DFT results

* SiHCl2 adsorbed on Ru/Si-terminated CsCl-type RuSi(110) precovered with 6.2 CO per nm², 0.97 nm² cell: rev-vdW-DF2 d_min(Si–Ru), adsorbate Si to surface Ru 2.35 Å, d_min(H–Ru), adsorbate H to surface Ru 1.76 Å, length of the Cl–Si bond in the adsorbed state 2.08 Å, length of the Si–H bond in the adsorbed state 1.68 Å